Simulation summary

| Formula | Case | Method | Result |
|---|---|---|---|
| barium-doped Hf$_{0.5}$Zr$_{0.5}$O$_{2}$, antipolar orthorhombic phase (Pbca), 3.12% of cation sites doped, 1.56% of oxygen sites vacant as compensation | clamped to the polar phase's (001) plane at -2% biaxial strain, in its own lowest orientation, one quasi-random Zr16Hf15BaO63 cell | r2SCAN+rVV10 | effective coordination number of Ba 7.2; mean bond length of Ba 2.623 Å; effective coordination number of Hf 6.7; mean bond length of Hf 2.128 Å; effective coordination number of Zr 6.6; mean bond length of Zr 2.146 Å |
| vacancy-compensated Ba-doped Pca2₁ ZrO$_{2}$, Ba on 6.25% of cation sites and vacancies on 3.12% of O sites | clamped to the polar phase's (111) plane at 0% biaxial strain, in its own lowest orientation, one quasi-random Zr30Ba2O62 cell | r2SCAN+rVV10 | effective coordination number of Ba 6.8; mean bond length of Ba 2.611 Å; effective coordination number of Zr 6.5; mean bond length of Zr 2.139 Å; effective coordination number of O 3.2; mean bond length of O 2.140 Å |